DFT results

According to DFT (PBEsol), LaAg2 [I4/mmm, No. 139] has a calculated band-gap energy of 0.00 eV.
According to optPBE-vdW, Sc3AlSi2 [Immm, No. 71] (under +3.38% shear between [100] and [010]) has a calculated band-gap energy of 0.00 eV.
At the PET-OMAD-S (machine-learned potential) level, K2NaInI4 [P2/m] shows a min. optical phonon freq. at Γ (imag. as negative) of 22.19 1/cm.
According to revPBE0+SOC, ordered GaP0.5Sb0.5 [R3m, No. 160] (-2.4% (0001) biaxial strain) has a cell volume per atom of 23.8 Å^3/atom.